DFT-HSE06 gives GdBaO2F (space group No. 74) a HSE06 differential Raman cross section per unit volume of the most intense peak above 50 cm⁻¹ of 63.8 10⁻⁹ per cm and steradian, a sum of HSE06 scattering efficiencies of all Raman peaks above 50 cm⁻¹ excluding longitudinal optical phonons of 258.9 10⁻⁹ per cm and steradian, a HSE06 area fraction of the strongest peak in the Raman spectrum of 25 % and a HSE06 maximum zone-center phonon frequency without the non-analytical term correction of 609 cm^-1.